Simulation summary

[HSE06 ΔSCF on r2SCAN+rVV10 geometries] (101) face of alpha-cristobalite SiO2 carrying 4.9 hydroxyls per square nanometre as single silanols, C atom (in C6H17HfN2Se; bonded to 3 H and N; one of 2 alike) of the adsorbed product of the step O-Hf(NEtMe)3* + H2Se → O-Hf(NEtMe)2(SeH)* + HNEtMe (earlier: Hf(NEtMe)4 binds at O-H and loses NEtMe as HNEtMe), 0.61 nm⁻² coverage (remark: its lab check passed, but had no case like this; the product may have lower forms): core-level C 1s binding energy (from the vacuum level of the adsorbate-free surface, calibrated to one measured line) = 290.61 eV